Relaxed structures from a DFT study of Ga on Si's site at the Si core of the 90° Shockley partial in SiC (F-43m)

They can include metastable forms and reference structures, such as a clean host or a free molecule. Learned potentials proposed many of the starting structures, and made any amorphous part.

The defect in the dipole's cell (C288GaSi287, charge +3), relaxed in r2SCAN:
576
Lattice="15.0888 -15.1411 0.0158 16.9147 15.1411 -0.0209 0 0 12.3218" pbc="T T T"
C 15.716 -12.928 0.014
Si 17.456 -12.28 0.02
C 12.057 -10.423 0.013
C 17.396 -10.395 0.013
Si 13.836 -9.786 0.012
Si 19.141 -9.73 0.01
C 8.444 -7.892 0.02
Si 10.242 -7.261 0.008
C 20.926 -5.37 0.003
Si 22.702 -4.778 0.019
Si 6.61 -4.708 0.017
C 22.755 -2.896 0.019
C 27.853 -2.917 0.006
C 6.554 -2.802 0.014
Si 2.892 -2.199 0.017
C 2.652 -0.308 0.036
Si 0.825 0.323 0.007
Si 6.081 0.395 0.026
C 27.272 2.153 0.006
C 5.877 2.271 -0.004
Si 29.047 2.822 -0.004
C 18.147 4.733 -0.005
C 23.547 4.677 0.028
C 12.845 4.752 -0.004
Si 25.351 5.318 0.006
Si 14.624 5.377 -0.005
Si 19.949 5.354 0.002
C 9.341 7.25 -0.005
C 14.632 7.25 0.001
C 19.968 7.253 0.001
Si 11.105 7.861 0.016
Si 16.402 7.888 -0.003
Si 21.759 7.881 0.008
C 11.086 9.718 0.044
C 16.369 9.773 -0.005
C 21.741 9.789 -0.001
Si 12.833 10.358 0.003
Si 18.135 10.408 -0.006
C 18.048 12.299 -0.012
Si 14.479 12.906 -0.017
Si 23.544 2.751 0.063
Si 24.527 -2.321 0.167
C 25.06 -0.5 0.604
C 26.596 -0.495 1.315
C 13.059 -12.94 1.549
C 20.031 -10.358 1.539
C 16.491 -7.884 1.545
C 21.773 -7.865 1.54
Si 12.93 -7.268 1.547
Si 23.545 -7.28 1.548
Si 18.259 -7.244 1.544
C 12.967 -5.361 1.541
C 18.291 -5.364 1.539
Si 9.365 -4.692 1.521
Si 14.773 -4.74 1.538
Si 20.066 -4.745 1.542
C 20.147 -2.863 1.533
C 9.405 -2.754 1.474
C 14.875 -2.842 1.532
Si 21.925 -2.268 1.548
Si 11.291 -2.197 1.505
Si 16.697 -2.209 1.528
C 22.168 -0.38 1.483
C 11.597 -0.294 1.512
C 16.926 -0.32 1.509
Si 13.471 0.35 1.518
Si 18.761 0.313 1.488
Si 30.184 0.309 1.513
Ga 8.499 0.508 1.456
C 3.268 2.232 1.542
C 13.617 2.222 1.526
C 18.951 2.2 1.52
C 8.414 2.425 1.517
Si 20.793 2.804 1.528
Si 4.977 2.92 1.532
Si 15.42 2.857 1.528
Si 10.169 2.951 1.546
C 15.484 4.736 1.534
C 20.842 4.707 1.54
C 26.244 4.658 1.54
C 10.217 4.792 1.533
Si 6.688 5.429 1.518
Si 11.982 5.389 1.541
Si 17.273 5.371 1.535
C 17.29 7.259 1.538
Si 13.75 7.877 1.543
Si 19.074 7.89 1.539
C 13.72 9.749 1.546
C 19.05 9.788 1.537
Si 15.47 10.396 1.535
Si 20.83 10.426 1.539
C 15.383 12.28 1.524
Si 17.122 12.928 1.526
C 16.911 14.82 1.523
Si 14.816 -12.298 1.554
C 14.741 -10.41 1.551
Si 11.132 -9.817 1.554
Si 16.503 -9.77 1.551
C 11.132 -7.898 1.55
Si 7.545 -7.249 1.562
C 23.544 -5.439 1.555
C 7.553 -5.311 1.553
Si 25.295 -4.832 1.622
C 3.849 -2.81 1.562
Si 26.971 -2.329 1.553
Si 5.634 -2.157 1.577
C 5.392 -0.254 1.619
Si 3.497 0.353 1.57
Si 26.271 2.719 1.552
Si 22.653 5.321 1.567
C 11.989 7.244 1.552
C 22.667 7.246 1.55
C 25.267 -2.993 1.713
C 24.383 2.104 1.655
Si 23.921 0.231 1.865
C 19.538 -0.333 3.047
C 29.29 -0.339 3.012
Si 21.339 0.27 3.012
Si 27.407 0.261 2.962
C 15.723 -12.928 3.094
Si 17.463 -12.281 3.099
C 12.053 -10.43 3.091
C 17.397 -10.4 3.092
Si 13.833 -9.79 3.089
Si 19.143 -9.748 3.087
C 8.443 -7.895 3.099
C 13.824 -7.892 3.085
C 19.131 -7.881 3.084
Si 10.238 -7.253 3.088
Si 15.607 -7.26 3.084
Si 20.891 -7.259 3.082
C 15.645 -5.367 3.078
C 20.902 -5.407 3.082
C 10.259 -5.321 3.078
Si 22.671 -4.838 3.088
Si 6.657 -4.661 3.1
Si 12.08 -4.727 3.077
Si 17.431 -4.735 3.077
C 22.677 -3.015 3.084
C 27.856 -2.903 3.1
C 12.155 -2.812 3.067
C 17.531 -2.846 3.07
C 6.664 -2.681 3.106
Si 2.885 -2.201 3.095
Si 8.603 -2.153 3.071
Si 14.016 -2.213 3.067
Si 19.326 -2.22 3.07
C 2.664 -0.306 3.098
C 9.132 -0.347 3.094
C 14.255 -0.319 3.06
Si 0.838 0.324 3.077
Si 16.1 0.327 3.055
Si 10.84 0.358 3.082
C 11 2.234 3.064
C 16.266 2.211 3.064
C 21.653 2.156 3.091
C 27.247 2.158 3.065
C 5.821 2.362 3.089
Si 18.083 2.843 3.064
Si 29.035 2.811 3.062
Si 12.777 2.867 3.069
Si 7.554 3.01 3.052
C 12.839 4.736 3.077
C 18.151 4.734 3.072
C 23.544 4.676 3.128
C 7.566 4.843 3.066
Si 25.352 5.315 3.088
Si 9.335 5.418 3.071
Si 14.617 5.369 3.075
Si 19.955 5.356 3.079
C 14.629 7.245 3.081
C 9.34 7.261 3.079
C 19.976 7.262 3.079
Si 11.109 7.856 3.097
Si 16.4 7.885 3.078
Si 21.772 7.896 3.086
C 11.095 9.702 3.126
C 16.368 9.771 3.075
C 21.769 9.824 3.08
Si 12.833 10.361 3.091
Si 18.133 10.406 3.075
C 18.044 12.297 3.068
Si 14.474 12.915 3.056
Si 6.033 0.524 3.23
Si 23.533 2.752 3.184
Si 24.36 -2.345 3.264
C 23.844 -0.513 3.728
Si 8.142 0.538 4.342
C 22.302 -0.5 4.399
C 26.739 -0.383 4.547
C 13.044 -12.944 4.624
Si 14.809 -12.303 4.631
C 14.736 -10.413 4.631
C 20.026 -10.35 4.64
Si 11.151 -9.795 4.632
Si 16.5 -9.773 4.63
C 11.142 -7.885 4.626
C 16.488 -7.887 4.625
C 21.774 -7.861 4.629
Si 7.545 -7.251 4.641
Si 12.935 -7.262 4.623
Si 23.545 -7.271 4.636
Si 18.255 -7.249 4.623
C 12.97 -5.358 4.615
C 18.286 -5.371 4.619
C 23.546 -5.423 4.642
C 7.556 -5.314 4.64
Si 20.06 -4.758 4.619
Si 9.372 -4.705 4.638
Si 14.775 -4.739 4.615
C 20.134 -2.887 4.614
C 3.831 -2.828 4.631
C 14.875 -2.841 4.606
Si 21.908 -2.325 4.606
Si 26.965 -2.273 4.63
Si 5.601 -2.164 4.639
Si 11.301 -2.201 4.631
Si 16.695 -2.208 4.607
C 11.623 -0.3 4.623
C 16.913 -0.318 4.6
Si 13.482 0.344 4.61
Si 18.736 0.318 4.59
Si 30.16 0.306 4.571
C 3.259 2.232 4.633
C 13.621 2.22 4.609
C 18.937 2.205 4.608
C 8.421 2.348 4.577
Si 20.773 2.819 4.616
Si 26.341 2.799 4.637
Si 4.965 2.933 4.628
Si 10.169 2.926 4.581
Si 15.423 2.855 4.607
C 15.485 4.735 4.614
C 20.835 4.718 4.624
C 26.28 4.703 4.623
C 10.209 4.774 4.606
Si 22.646 5.333 4.649
Si 6.685 5.433 4.608
Si 11.978 5.382 4.616
Si 17.275 5.368 4.614
C 11.986 7.237 4.634
C 17.289 7.256 4.617
C 22.664 7.253 4.632
Si 13.749 7.871 4.622
Si 19.073 7.886 4.619
C 13.721 9.741 4.625
C 19.046 9.781 4.615
Si 15.469 10.397 4.614
Si 20.824 10.417 4.617
C 15.381 12.285 4.602
Si 17.121 12.929 4.604
C 16.905 14.822 4.587
Si 25.304 -4.821 4.68
C 25.282 -2.973 4.737
C 9.42 -2.777 4.65
C 5.23 -0.284 4.704
Si 3.439 0.345 4.66
C 24.557 2.138 4.74
Si 24.991 0.257 4.952
Si 21.512 0.261 6.041
C 17.533 -2.842 6.149
Si 8.372 -2.179 6.137
Si 14.034 -2.215 6.15
Si 19.336 -2.217 6.145
C 8.025 -0.267 6.09
C 14.28 -0.319 6.144
C 19.623 -0.335 6.092
C 29.371 -0.343 6.128
Si 16.096 0.325 6.14
Si 27.573 0.259 6.081
Si 11.095 0.503 6.14
C 16.265 2.21 6.148
C 21.684 2.157 6.133
C 11.008 2.302 6.144
Si 18.079 2.846 6.148
Si 12.817 2.9 6.147
Si 7.568 2.968 6.118
C 7.572 4.806 6.143
Si 9.336 5.401 6.146
C 18.045 12.298 6.149
Si 14.479 12.906 6.143
C 15.713 -12.928 6.175
Si 17.452 -12.278 6.179
C 12.057 -10.423 6.173
C 17.393 -10.394 6.173
Si 13.836 -9.786 6.172
Si 19.137 -9.728 6.169
C 8.444 -7.893 6.181
C 13.824 -7.889 6.166
C 19.134 -7.86 6.165
Si 10.244 -7.266 6.17
Si 15.607 -7.258 6.164
Si 20.9 -7.235 6.165
C 10.278 -5.351 6.162
C 15.644 -5.365 6.158
C 20.926 -5.369 6.165
Si 22.701 -4.778 6.18
Si 6.614 -4.705 6.177
Si 12.093 -4.741 6.158
Si 17.432 -4.733 6.157
C 22.755 -2.896 6.18
C 27.852 -2.918 6.166
C 6.561 -2.788 6.177
C 12.192 -2.835 6.15
Si 2.886 -2.2 6.177
C 2.637 -0.309 6.196
Si 0.817 0.322 6.166
Si 6.031 0.411 6.205
C 27.271 2.152 6.166
C 5.867 2.277 6.163
Si 23.544 2.751 6.224
Si 29.046 2.822 6.156
C 18.148 4.734 6.156
C 23.547 4.677 6.189
C 12.844 4.752 6.157
Si 25.352 5.317 6.167
Si 14.625 5.377 6.156
Si 19.95 5.354 6.163
C 9.339 7.245 6.157
C 14.631 7.249 6.162
C 19.969 7.254 6.162
Si 11.104 7.859 6.176
Si 16.402 7.887 6.158
Si 21.76 7.883 6.169
C 11.085 9.716 6.205
C 16.368 9.772 6.156
C 21.743 9.793 6.161
Si 12.832 10.357 6.164
Si 18.134 10.407 6.155
Si 24.527 -2.322 6.328
C 25.06 -0.501 6.765
C 26.596 -0.496 7.476
C 9.418 -2.765 7.641
C 22.168 -0.38 7.644
Si 18.763 0.314 7.649
C 13.058 -12.94 7.71
Si 14.814 -12.298 7.715
C 14.739 -10.409 7.712
C 20.025 -10.352 7.699
Si 11.133 -9.82 7.715
Si 16.501 -9.769 7.712
C 11.134 -7.902 7.712
C 16.49 -7.883 7.706
C 21.772 -7.867 7.701
Si 7.545 -7.25 7.722
Si 12.931 -7.27 7.708
Si 23.544 -7.281 7.709
Si 18.257 -7.243 7.705
C 12.97 -5.364 7.702
C 18.29 -5.363 7.7
C 23.544 -5.44 7.716
C 7.555 -5.31 7.713
Si 9.371 -4.703 7.683
Si 14.775 -4.741 7.699
Si 20.065 -4.743 7.703
C 20.146 -2.862 7.694
C 3.844 -2.811 7.722
C 14.878 -2.843 7.693
Si 21.925 -2.268 7.709
Si 26.971 -2.33 7.714
Si 5.625 -2.155 7.735
Si 11.306 -2.202 7.666
Si 16.699 -2.209 7.689
C 11.622 -0.298 7.67
C 16.929 -0.32 7.671
Si 13.486 0.348 7.676
Si 30.182 0.308 7.675
Si 3.47 0.354 7.73
Si 8.449 0.536 7.652
C 3.26 2.234 7.702
C 13.622 2.222 7.687
C 18.952 2.2 7.681
C 8.407 2.337 7.678
Si 26.271 2.718 7.713
Si 20.794 2.804 7.689
Si 4.964 2.931 7.695
Si 10.183 2.935 7.704
Si 15.424 2.857 7.688
C 15.485 4.736 7.695
C 20.842 4.708 7.701
C 26.244 4.657 7.701
C 10.204 4.775 7.694
Si 22.653 5.321 7.728
Si 6.683 5.428 7.678
Si 11.979 5.382 7.702
Si 17.274 5.371 7.696
C 11.984 7.237 7.712
C 22.668 7.247 7.711
C 17.29 7.259 7.699
Si 13.747 7.874 7.704
Si 19.074 7.89 7.7
C 13.717 9.747 7.707
C 19.049 9.788 7.698
Si 15.468 10.394 7.696
Si 20.829 10.426 7.699
C 15.381 12.279 7.685
Si 17.119 12.928 7.687
C 16.906 14.819 7.684
Si 25.295 -4.834 7.783
C 5.351 -0.255 7.775
C 24.383 2.104 7.816
C 25.267 -2.994 7.874
Si 23.921 0.231 8.026
C 9.12 -0.301 9.138
Si 27.407 0.261 9.124
C 13.825 -7.893 9.247
C 19.129 -7.879 9.245
Si 10.24 -7.257 9.249
Si 15.607 -7.26 9.246
Si 20.89 -7.257 9.242
C 15.645 -5.367 9.24
C 20.902 -5.406 9.242
C 10.263 -5.327 9.238
Si 22.67 -4.838 9.249
Si 12.083 -4.73 9.238
Si 17.432 -4.735 9.239
C 22.676 -3.015 9.245
C 12.161 -2.815 9.229
C 17.531 -2.846 9.232
Si 8.599 -2.156 9.215
Si 14.021 -2.214 9.229
Si 19.326 -2.22 9.232
C 14.258 -0.319 9.223
C 19.538 -0.333 9.209
C 29.289 -0.34 9.174
Si 0.832 0.324 9.24
Si 16.103 0.327 9.217
Si 21.34 0.27 9.174
Si 10.861 0.366 9.22
C 11.005 2.236 9.222
C 16.268 2.211 9.226
C 27.247 2.158 9.226
C 5.811 2.37 9.244
Si 18.084 2.844 9.225
Si 29.035 2.811 9.224
Si 12.785 2.869 9.229
Si 7.541 3.007 9.228
C 12.838 4.735 9.237
C 18.152 4.735 9.233
C 7.568 4.834 9.217
Si 25.352 5.314 9.249
Si 9.334 5.414 9.234
Si 14.617 5.37 9.236
Si 19.956 5.356 9.24
C 14.628 7.244 9.241
C 9.338 7.257 9.239
C 19.977 7.263 9.24
Si 16.399 7.885 9.239
Si 21.773 7.896 9.247
C 16.367 9.77 9.236
C 21.77 9.826 9.24
Si 18.132 10.406 9.235
C 18.042 12.297 9.228
Si 14.473 12.915 9.217
C 15.72 -12.928 9.255
Si 17.459 -12.28 9.262
C 12.053 -10.431 9.253
C 17.395 -10.399 9.253
Si 13.833 -9.79 9.251
Si 19.14 -9.745 9.25
C 8.443 -7.895 9.26
Si 6.658 -4.661 9.259
C 27.856 -2.904 9.261
C 6.665 -2.674 9.26
Si 2.882 -2.201 9.256
C 2.654 -0.306 9.261
C 21.653 2.156 9.253
Si 23.533 2.752 9.345
C 23.544 4.676 9.289
Si 11.108 7.854 9.259
C 11.094 9.7 9.287
Si 12.832 10.36 9.253
Si 24.36 -2.345 9.425
Si 6.016 0.532 9.358
C 23.844 -0.513 9.889
Si 8.146 0.54 10.461
C 22.302 -0.5 10.56
C 26.739 -0.383 10.708
Si 30.161 0.306 10.734
C 8.417 2.347 10.73
Si 10.167 2.925 10.743
C 13.044 -12.944 10.786
Si 14.809 -12.303 10.794
C 14.736 -10.413 10.793
C 20.026 -10.35 10.8
Si 11.151 -9.795 10.794
Si 16.5 -9.773 10.793
C 11.142 -7.885 10.789
C 16.488 -7.887 10.787
C 21.773 -7.859 10.784
Si 7.545 -7.25 10.801
Si 12.935 -7.262 10.785
Si 23.545 -7.271 10.797
Si 18.256 -7.249 10.785
C 12.971 -5.358 10.777
C 18.286 -5.371 10.781
C 23.546 -5.423 10.802
C 7.556 -5.312 10.799
Si 20.06 -4.758 10.78
Si 25.304 -4.821 10.841
Si 9.372 -4.701 10.79
Si 14.775 -4.739 10.778
C 20.134 -2.887 10.775
C 3.832 -2.826 10.79
C 9.423 -2.767 10.79
C 14.875 -2.841 10.77
Si 21.908 -2.325 10.767
Si 26.966 -2.272 10.791
Si 5.602 -2.16 10.799
Si 11.302 -2.203 10.789
Si 16.695 -2.208 10.77
C 5.236 -0.278 10.848
C 11.603 -0.301 10.775
C 16.912 -0.318 10.763
Si 3.445 0.347 10.816
Si 13.477 0.345 10.769
Si 18.735 0.318 10.752
C 3.259 2.233 10.792
C 13.619 2.219 10.769
C 18.936 2.205 10.77
Si 20.773 2.819 10.777
Si 26.341 2.799 10.798
Si 4.966 2.931 10.797
Si 15.423 2.855 10.768
C 15.485 4.734 10.775
C 20.835 4.718 10.785
C 26.28 4.703 10.784
C 10.208 4.772 10.767
Si 22.646 5.333 10.809
Si 6.684 5.435 10.768
Si 11.977 5.381 10.778
Si 17.274 5.368 10.775
C 11.986 7.237 10.795
C 17.289 7.256 10.778
C 22.665 7.253 10.792
Si 13.749 7.871 10.783
Si 19.073 7.886 10.78
C 13.721 9.741 10.786
C 19.046 9.782 10.775
Si 15.469 10.397 10.775
Si 20.824 10.418 10.779
C 15.381 12.285 10.764
Si 17.121 12.93 10.766
C 16.906 14.822 10.751
C 25.282 -2.973 10.898
C 24.557 2.138 10.901
Si 24.992 0.257 11.113
C 7.981 -0.311 12.101
Si 21.512 0.261 12.202
Si 27.573 0.26 12.242
C 13.824 -7.888 12.328
C 19.136 -7.862 12.327
Si 15.607 -7.258 12.326
Si 20.902 -7.237 12.325
C 15.644 -5.365 12.32
C 10.274 -5.343 12.321
Si 12.09 -4.738 12.319
Si 17.432 -4.733 12.319
C 12.186 -2.832 12.311
C 17.533 -2.843 12.311
Si 8.357 -2.172 12.267
Si 14.029 -2.214 12.311
Si 19.336 -2.218 12.306
C 14.267 -0.318 12.306
C 19.623 -0.336 12.253
C 29.372 -0.342 12.29
Si 16.09 0.325 12.302
Si 11.077 0.503 12.298
C 16.262 2.21 12.31
C 21.684 2.157 12.294
C 11.004 2.303 12.304
Si 18.077 2.845 12.309
Si 12.812 2.9 12.309
Si 7.575 2.978 12.293
C 7.57 4.82 12.293
Si 9.337 5.405 12.31
